Computed values

Formula & Symmetry & Functional & Remark & Highest zone-center phonon frequency [cm⁻¹] \\
\hline
SrCuInSe$_3$ & #11 & DFT-PBEsol & without LO-TO splitting & 203 \\
FeRhPdZn & F-43m & MACE-MPA-0 (machine-learned potential) & without LO-TO splitting & 188 \\
Nb$_2$RhAl$_3$ & #194 & PET-OMat-S (machine-learned potential) & without LO-TO splitting & 499 \\
Sr$_6$AlSb$_2$ & #189 & PET-OMat-S (machine-learned potential) & without LO-TO splitting & 191 \\
MnCo4Ni8 & C2/m & MEAM (force field) & without LO-TO splitting & 309 \\
MnGaSn & #139 & PET-OMat-S (machine-learned potential) & without LO-TO splitting & 221 \\
ZrNi5Al4 & P4/mmm & DFT-PBEsol & without LO-TO splitting & 374 \\
Ta$_3$WMo$_2$ & #123 & EAM (force field) & without LO-TO splitting & 210 \\
Ca$_3$Zn$_2$Si$_4$ & #12 & DFT-PBEsol & without LO-TO splitting & 424 \\
HfZrS$_2$Te$_2$ & #12 & rVV10 & without LO-TO splitting & 288 \\
In3AsS3 & Cm & DFT-PBEsol & without LO-TO splitting & 336 \\
Ag$_3$GeS$_4$ & #31 & PET-MAD-S 1.6 (machine-learned potential) & without LO-TO splitting & 341 \\
Sc2Pt4AlSi & Amm2 & DFT-PBEsol & without LO-TO splitting & 397 \\
Ag$_2$GeS$_2$Te & #44 & SevenNet-0 (machine-learned potential) & without LO-TO splitting & 348 \\
yttrium disulfide & #14 & PET-MAD-S 1.6 (machine-learned potential) & without LO-TO splitting & 408 \\
vanadium aluminum carbide & #160 & DFT-PBEsol & without LO-TO splitting & 726 \\